Calculated properties

rev-vdW-DF2 gives ZrF2 adsorbate on the Si-terminated (021) surface of ZrSi2 (axis setting c < a < b) a shortest bond from adsorbate Zr to surface Si of 2.60 Å, a shortest bond from adsorbate Zr to surface Zr of 3.22 Å, a shortest bond from adsorbate F to surface Zr of 2.30 Å and a longest Zr-F bond length within the adsorbate of 2.03 Å.